Calculations on the initial uptake of tetrakis(dimethylamido)zirconium after the inhibitor acetylacetone (enol) (100 Pa; a layer with a one-molecule gap in each cell wherever it stays) on bare Cu(111) versus amorphous SiO2 with 4.1 OH per nm² (precursor at 10 Pa) with transition-state theory on r2SCAN+rVV10 (no better than guessing on published processes) (remark: this method missed its lab check on sticking probabilities; first steps on ideal surfaces, not a film's selectivity; one patch of a glass that a learned potential made; the limits are for a further step that takes 1 s or no time; the slab has a lower form; this approach missed its lab check on selectivity; uptake on Cu(111) may be too high; uptake on SiO2 may be too high) yield a lower limit of log10 of the uptake rate on Cu(111) over that on SiO2 (150 °C) of -11.8, a lower limit of log10 of the uptake rate on Cu(111) over that on SiO2 (250 °C) of -13.7, a lower limit of log10 of the uptake rate on Cu(111) over that on SiO2 (350 °C) of -14.9, a upper limit of log10 of the uptake rate on Cu(111) over that on SiO2 (150 °C) of 0.0, a upper limit of log10 of the uptake rate on Cu(111) over that on SiO2 (250 °C) of 0.0 and a upper limit of log10 of the uptake rate on Cu(111) over that on SiO2 (350 °C) of -0.1.